Q: What does HSE06 give for P_{Se} (site 1 of 7) in Cd5Zn2Se7 (space group #8) (1 in 21)?
A: The computed widest gap near the Fermi level is 1.283 eV and the computed gap between filled and empty levels is 0.000 eV.

Q: What does HISS give for stannite Cu2CdSnS4 (space group I-42m) (remark: doubtful)?
A: The computed widest gap near the Fermi level is 1.480 eV.
Experiment gives it a band gap of 1.4 eV (tetragonal).

Q: What does PBEsol give for P substituting for O (site 1 of 3) in Cs2CO3 (space group P21/c) (1 in 12)?
A: The computed widest gap near the Fermi level is 2.236 eV and the computed gap between filled and empty levels is 0.744 eV.

Q: What does HSE06 give for Bi_{Cd} (site 1 of 3) in Cd2ZnTe3 (space group #5) (12.5% Bi)?
A: The computed widest gap near the Fermi level is 1.157 eV and the computed gap between filled and empty levels is 0.000 eV.